GFN1-xTB (tight binding) gives SnPbGe$_2$Si$_{16}$ (space group Pm) ((001)-plane biaxial strain: +4.5%) (remark: doubtful: so small a gap may close between the k-points) a calculated band gap of 0.02 eV. r2SCAN+rVV10 gives hafnium zirconium niobium oxide (Hf$_2$ZrNbO$_8$) (space group Pmm2) a calculated band gap of 0.00 eV. LDA+U gives lithium copper silver oxide (LiCuAg$_6$O$_4$) (space group C2) (+2% biaxial (010) strain at constant perpendicular cell length) (remark: doubtful: the cells may differ in a second way, such as a distortion that only some of them made, so their differences needn't come from the stated change) a calculated band gap of 0.22 eV. GGA-PBEsol gives mercury cadmium telluride (HgCd$_2$Te$_3$) (space group P3m1) (lattice fixed to that of HgZn$_2$Te$_3$) a calculated band gap of 0.31 eV. HSE06@PBE predicts that Ag$_3$AsS$_3$ (silver orthothioarsenite) (space group R3c) (under uniaxial strain of -1.5% in the [0001] direction) has a calculated band gap of 1.70 eV. In experiments on unstrained Ag3AsS3 (R3c), the band gap is 2.0 eV (approximate). GGA-PBEsol gives MgSnSTe (space group P4/mmm) (external pressure of 1.5 GPa) a calculated band gap of 0.00 eV. r²SCAN predicts that TiSnSi$_2$O$_8$ (space group Pmmm) has a calculated band gap of 2.01 eV. DFT-LDA gives cobalt platinum nickel silicide (CoPt$_2$NiSi$_4$) (space group Pm) (lattice fixed to that of CoPt$_2$NiGe$_4$) a calculated band gap of 0.00 eV.